formula, space group, system, method, remark, γ_surf [J m⁻²]
RbCr3O8, P-3, (01-12) surface, r²SCAN, -, 0.39
(101) Ga2In3Cu3P2S6 surface, No. 121, -, r2SCAN+rVV10, -, 0.71
(010) Zr4Rb5F21 surface, No. 4, -, r2SCAN+rVV10, -, 0.38
(210) EuNaCs2F6 surface, No. 225, -, r2SCAN+rVV10, -, 0.48
(11-21) AlOs3Zr3Si2 surface, No. 189, -, r²SCAN, -, 2.25
(10-17) RuFe3Y2 surface, No. 166, -, PBEsol, -, 2.01
(011) Nb2TaLiN4 surface, No. 34, -, r²SCAN, -, 2.41
(111) Co2MoTiGe2 surface, No. 122, no spin, r2SCAN+rVV10, may be polar, 2.84